Calculated properties

DFT-HSE06 run on Rb3OCl in Cmcm finished: calculated E_g = 2.12 eV
DFT-PBEsol run on LuCd₂ in P6/mmm finished: resistivity of a square wire of width 8 nm at 300 K = 18.1 μΩ cm
r2SCAN+rVV10 run on BaCrF8 in P-1 finished: calculated E_g = 0.00 eV
DD-r2SCANH with spin-orbit coupling run on BiGaO₃ in Pc finished: difference between the lowest direct and fundamental band gaps (E_dir − E_g) in DD-r2SCANH = 0.18 eV
DFT-r2SCAN run on HfTaZn₄ in F-43m finished: magnetization M = 0.00 Bohr magnetons per atom
DFT-r2SCAN run on kalsilite (KAlSiO₄) in P6₃ finished: magnetization M = 0.00 Bohr magnetons per atom
DFT-HSE06 run on MgHfN2 in I41/amd finished: cell volume per atom = 11.2 A^3/atom
Boltzmann equation in PET-MAD (on a structure that the potential relaxed and DFT didn't) run on GeSiO4 in Cmcm, temperature: 300 finished: thermal-conductivity-weighted median phonon mean free path at 300 K from the BTE with a machine-learning interatomic potential = 61.0 nm